Calculated properties

According to HSE06, K₃ScH₄F₂ (P-1, #2) (remark: doubtful) has a hole effective mass mh* harmonically averaged over directions of 1.884 m_e.
According to r²SCAN, Si substituting for Ni in ilmenite NiTiO3 (R-3) (1 in 8) (remark: not the ground state) has a substitution energy E_sub of -1.2 eV.